Computed values

Task: estimate the r²SCAN result for the (10-10) face of trigonal TiTa2Fe8Al (P3m1).
Answer: surface energy γ 2.6 J m⁻²

Q: What does r²SCAN+rVV10 give for the (001) surface of PbSnTe2 (P4/mmm) (remark: perhaps lowered by a distortion)?
A: The surface energy γ is 0.4 J m⁻².

Q: What does r²SCAN give for the (01-12) surface of Li2BaTe2 (P-3m1)?
A: The surface energy γ is 0.3 J m⁻².

Task: estimate the r²SCAN+rVV10 result for the (001) surface of Ag2HgSiTe3Se (Cm).
Answer: surface energy γ 0.3 J m⁻²